DFT results

When [Ru(C3H6NO2)(H2O)4]²⁺(aq) (octahedral, doublet, ligand bound by 1 amine N and 1 carboxyl O; ligand, in any protonation state: β-alaninate) is calculated with B3LYP-D4/C-PCM with 12 explicit outer waters, the mean Ru–O_carboxyl distance is 2.013 Å, the mean ruthenium–amine nitrogen bond length is 2.071 Å, the average Ru–OH₂ bond length is 2.074 Å, the number of solute–outer water hydrogen bonds with the solute as donor is 9 and the count of accepted hydrogen bonds from outer-sphere water is 3.
When [Ru(C3H2O4)(OH)(H2O)3] in aqueous solution (octahedral, doublet, ligand bound by 2 carboxyl O; ligand, in any protonation state: malonate) is calculated with B3LYP-D4/C-PCM with 12 explicit outer waters, the mean Ru–O_carboxyl distance is 2.031 Å, the mean Ru–O(hydroxo) distance is 1.950 Å, the average Ru–OH₂ bond length is 2.105 Å, the number of solute–outer water hydrogen bonds with the solute as donor is 6 and the count of accepted hydrogen bonds from outer-sphere water is 6.